First-principles data

| crystal | space group | system | method | remark | result | experiment |
|---|---|---|---|---|---|---|
| Sn4As3S | Cmmm | - | DFT (r2SCAN) | - | lattice constant a 8.098 Å; lattice constant b 11.55 Å; lattice constant c 4.073 Å | - |
| AuZn2Zr | Fm-3m | (110) slab, 6.7 Å thin film | DFT (r2SCAN) | - | surface energy 1.30 J/m2 | - |
| Bi10Se3 | R-3m | Te substituting for Se (3-fold site), 1 in 12 | optB86b-vdW | doubtful: it includes the strain energy of another functional's geometry | substitution energy 0.26 eV | - |
| CaSr5Zn4 | P4/mmm | (110) slab, 5.4 Å thin film | hybrid DFT (HSE06) | doubtful | density of states within about 0.2 eV of the Fermi level 0.685 states/eV per atom | - |
| Ti7AlO12 | P1 | - | SevenNet-0 (machine-learned potential) | - | volume 10.1 Å³/atom | - |
| NV | I4_1md | (110) slab, 7.5 Å thin film | DFT-LDA | doubtful: the gap is so narrow that the bands may be crossed or inverted | calculated band gap 0.08 eV | bulk NV (NaCl type, Fm-3m): band gap 0 eV (a metal, no gap) |
| B2 AlCo | - | - | PBEsol+DMFT | - | largest lasting moment of a d shell in the paramagnet 0.152 μB; largest instantaneous moment of a d shell 1.315 μB | - |
| Hf2TaAu | P4/mmm | (110) surface, 4.7 Å film | DFT (r2SCAN) | - | surface energy 1.95 J/m2 | - |
| Ba3Sr | - | (001) film, ~14 Å thick ({110} of the parent cubic lattice), outermost Ba replaced by Hg | DFT (r2SCAN) | - | calculated band gap 0.00 eV | - |
| PdYbZn | Pnma | - | N12 | - | density of states within about 0.4 eV of the Fermi level 0.369 states/eV per atom | - |
| B3IrNb | Cmcm | (001) slab, 6.3 Å thin film | DFT (r2SCAN) | - | density of states within about 0.2 eV of the Fermi level 0.393 states/eV per atom | - |
| cinnabar-type HgTe | - | Ca_Hg center, 8.33% Ca doping | HSE12 | - | calculated widest gap near the Fermi level 1.429 eV; calculated gap between filled and empty levels 1.429 eV | undoped HgTe (phase not stated): band gap 0.0 eV (zero-gap material) |
| CN5Ta6 | Amm2 | - | PET-MAD-S 1.6 (machine-learned potential) | - | shear modulus (Hill average) 166.8 GPa; Young's modulus (Hill average) 415.5 GPa; highest zone-centre vibration of the computed cell 737.6 cm⁻¹; energy of mixing from TaN and TaC in the P-62m structure -20.06 meV/atom; Poisson's ratio (Hill average) 0.245; longitudinal speed of sound in a polycrystal 5.949 km/s | - |
| Al6Nb2Rh3W | Cmmm | - | PET-OMat-S (machine-learned potential) | - | energy of formation -0.60 eV/atom | - |
| CoHfSi | Pnma | Ag_Hf center, on 1 of 8 sublattice sites | SevenNet-l3i5 (machine-learned potential) | - | substitution energy 2.32 eV | - |
| Hf2Pt9Ta | P4/mmm | neutral Va_Hf center, relative to the pure elements, supercell of 24 atoms | DFT (r2SCAN) | - | defect formation energy 3.08 eV | - |